Computed values

## cubic copper(I) hexafluoroantimonate [Fm-3m]
DFT-r2SCAN results
calculated electronic band gap: 0.00 eV